* single Cr atom on freestanding monolayer h-BN with a tetravacancy (one B and its three nearest neighbours missing), as adsorbed: r2SCAN+rVV10 net atomic charge of Cr from Bader analysis 0.82 e, atomic moment of chromium by Hirshfeld analysis 3.96 μB, net magnetic moment (spin) 4 μB, shortest Cr–B distance d$_{min}$ 2.31 Å
* tetragonal copper dialuminide (CuAl$_2$) [I4/mcm], vacancy-mediated migration of Cr, substituting for Al, as a complex with a vacant Al site: r²SCAN Q$_{Bader}$(Cr), lowest-energy state 0.61 e, μ(Cr) in the lowest-energy state 3.65 μB, ground-state relaxation volume -7.9 Å^3, shortest Cr-Al distance in the lowest-energy state 2.82 Å, shortest Cr-Cu distance in the lowest-energy state 2.95 Å
* bare Cu(111), Cr atom (in C5CrO5; bonded to 5 C, and to 2 Cu of the surface) of reacted Cr(CO)6 (split into C5CrO5 (on Cu) and CO (on Cu)), coverage 1.14 per nm²: r2SCAN on r2SCAN+rVV10 geometries (remark: other products may be lower) Q$_{Bader}$ of Cr (ground state) 1.12 e, Bader charge on core-ionised Cr, counting the hole's positive charge 0.86 e, increase in the adsorbate's Bader electron population with the core hole (an overestimate of the charge transfer) 0.86
* single Cr atom on free-standing graphene with a six-atom vacancy (one ring removed) whose 6 edge atoms are substituted by N, as adsorbed: r2SCAN+rVV10 net atomic charge of Cr from Bader analysis 1.38 e, shortest Cr–N distance d$_{min}$ 2.05 Å